DFT results

## Hf2BN (No. 63), isolated Sn impurity
r²SCAN results
N-site substitutional solution enthalpy of Sn: 5.36 eV
solution energy of Sn on the N site at saturation: 6.36 eV
change in supercell volume on replacing one nitrogen atom with tin: 25.4 Å^3